Computed values

We ran r²SCAN + a Boltzmann size-effect model on B2 TiRe ((110) top surface, current in that plane and perpendicular to [001], single crystal with fully diffuse surfaces) (remark: not checked against measurements; its bulk resistivity comes from a calculation that missed its lab check) and found that its ρ_film (5 nm, 295 K) is 12.2 micro-ohm cm, its ρ_film (10 nm, 295 K) is 9.56 micro-ohm cm and its ρ_film (20 nm, 295 K) is 8.07 micro-ohm cm.
We ran r²SCAN + a Boltzmann size-effect model on hexagonal V2GaC (space group P63/mmc, #194) ((10-10) top surface, current along [-12-10], single crystal with fully diffuse surfaces) (remark: not checked against measurements; its bulk resistivity comes from a calculation that missed its lab check) and found that its ρ_film (5 nm, 295 K) is 27.7 micro-ohm cm, its ρ_film (10 nm, 295 K) is 22.6 micro-ohm cm and its ρ_film (20 nm, 295 K) is 19.9 micro-ohm cm.
We ran r²SCAN + a Boltzmann size-effect model on fluorite-type PtIn2 (averaged over orientations, single crystal with fully diffuse surfaces) (remark: not checked against measurements; its bulk resistivity comes from a calculation that missed its lab check) and found that its ρ_film (5 nm, 295 K) is 14.3 micro-ohm cm, its ρ_film (10 nm, 295 K) is 10.2 micro-ohm cm, its ρ_film (20 nm, 295 K) is 7.93 micro-ohm cm and its ρ_film (50 nm, 295 K) is 6.51 micro-ohm cm.
When CaPd2P2 (space group I4/mmm) ((111) top surface, current in that plane and perpendicular to [1-10], single crystal with fully diffuse surfaces) is calculated with r²SCAN + a Boltzmann size-effect model (remark: not checked against measurements; its bulk resistivity comes from a calculation that missed its lab check), the ρ_film (5 nm, 295 K) is 20.3 micro-ohm cm, the ρ_film (10 nm, 295 K) is 16.8 micro-ohm cm and the ρ_film (20 nm, 295 K) is 15.0 micro-ohm cm.